1. Au3Cu(100) slab (I4/mmm), film thickness 5.9 Å: MACE-MPA-0 (machine-learned potential) surface energy per unit area 0.9 J/m^2
2. L12 Pd3Sn (Pm-3m), Au substituting for Sn, 25% Au: PBEsol+DMFT largest long-lived d-shell local moment in the paramagnetic state 0.014 μ_B, instantaneous d-shell moment (maximum over sites) 0.665 μ_B
3. ilmenite-type ZnSiO3, indium on the silicon site, 1/8 substitution: hybrid DFT (HSE06) calculated max. energy gap near EF 4.766 eV, calculated energy gap between occupied and unoccupied states 0.000 eV, net spin magnetic moment per cell 1 μ_B, maximum site-projected spin moment 0.124 μ_B
4. Zr4InSiC2 (P-6m2), neutral silicon-on-indium antisite defect, pure-element reservoirs, 32-atom supercell: hybrid DFT (HSE06) (remark: doubtful: it includes the strain energy of another functional's geometry) E_f 0.4 eV
5. 4H-Ge (P63/mmc), W substituting for Ge (site 2 of 2), 1 in 32: WC net spin magnetic moment per cell 1.941 μ_B, maximum site-projected spin moment 1.112 μ_B
6. CaPdRhGeP (C2): BEEF-vdW V/N 18 Å3/atom
7. Zr3Ti2S10 (P-1), P substituting for S (site 3 of 5), 1 in 20: PET-OMat-S+D3(BJ) (machine-learned potential) energy of substitution 2.5 eV
8. AuAgSb(110) slab (F-43m), film thickness 13.6 Å: hybrid DFT (HSE06) WF 4.9 eV